r2SCAN+rVV10 gives an atomically thin sheet of W2S3Se (space group Pmn21) (thickness 1 layer) (remark: doubtful) an E_vac − E_CBM of 3.56 eV.

r2SCAN predicts that HfZrTi2Si8 (space group Amm2) has a DOS near EF (about ±0.4 eV) of 0.247 states/eV per atom.